{"compound": "wurtzite ZnO", "space_group": "P63mc", "system": "Ag on Zn's site next to Al on Zn's site, charge 0, C1 symmetry, local vibrational mode: the 8th highest of 8, in a phonon gap", "method": "r2SCAN meta-GGA", "remark": "its lab check passed, but had no case like this", "Δω_harm (¹⁶O → ¹⁸O at an O site 1.75 Å from the defect Al) [1/cm]": -5.5}
{"compound": "hexagonal gallium nitride", "system": "Si_Ga–Zn_Ga center, charge 0, C1 symmetry, local vibrational mode: the highest of 8, mainly a stretch of N-Si", "method": "r2SCAN meta-GGA", "²⁸Si→³⁰Si isotope shift of the harmonic frequency for the defect's Si atom [1/cm]": -6.4, "Δω_harm (¹⁴N → ¹⁵N at an N site 1.74 Å from the defect Si) [1/cm]": -18.1}
{"compound": "cubic gallium arsenide", "system": "B_Ga–Zn_Ga center, charge -1, Cs symmetry, local vibrational mode: the 2nd highest of 3", "method": "r2SCAN meta-GGA", "change in harmonic wavenumber when the defect's boron-11 atom is replaced by boron-10 [1/cm]": 22.1}
{"compound": "zinc-blende InP", "space_group": "F-43m", "system": "B on In's site next to interstitial H, charge +1, C3v symmetry, local vibrational mode: the 3rd highest of 10, a bend or wag of H across its bond to P, 2-fold degenerate", "method": "r2SCAN meta-GGA", "H→D isotope shift of the defect's harmonic vibrational frequency [1/cm]": -143.0, "harmonic H/D frequency ratio with the defect's H replaced by D": 1.340}
{"compound": "cubic cadmium telluride", "system": "H_i–H_i center, charge 0, D2d symmetry, local vibrational mode: the highest of 5, mainly a stretch of H-H", "method": "r2SCAN meta-GGA", "Δω_harm (H → D at both defect H atoms) [1/cm]": -1242.6, "harmonic isotopic frequency ratio ω_H/ωD (D substituted at both H sites of the defect)": 1.414}
{"compound": "4H-SiC", "space_group": "P63mc", "system": "C on Si's site next to Sc on Si's site, 4H polytype, charge -1, C1 symmetry, local vibrational mode: the highest of 5, mostly of atoms other than the defect's C, in a phonon gap", "method": "r2SCAN meta-GGA", "remark": "its lab check passed, but had no case like this", "change in harmonic wavenumber when the defect's carbon-12 atom is replaced by carbon-13 [1/cm]": -1.4, "harmonic frequency shift on substituting ¹³C for ¹²C at a neighbouring site 1.65 Å from the defect C atom [1/cm]": -14.4}
{"compound": "zinc-blende ZnSe", "system": "Cl_Se–Li_Zn center, charge 0, C3v symmetry, local vibrational mode: the 2nd highest of 2", "method": "r2SCAN meta-GGA", "isotope shift Δω of the harmonic mode frequency for the ⁶Li defect relative to the ⁷Li defect [1/cm]": 23.3}
{"compound": "HfZrO4", "space_group": "Pc", "system": "Al on Zr's site next to N on O's site, polar orthorhombic phase, Hf and Zr in alternate (001) planes, charge +3, at a 3-fold site of O, C1 symmetry, local vibrational mode: the 2nd highest of 2, an asymmetric O-N-O stretch", "method": "r2SCAN meta-GGA", "remark": "its lab check passed, but had no case like this", "ν_harm(¹⁵N) − ν_harm(¹⁴N) for isotopic substitution of the defect N [1/cm]": -18.4}